scandium aluminate (ScAlO3) [R3c, No. 161], (11-20) face, 7.5 Å film; rigid-ion Morse (force field); surface energy 2.12 J/m²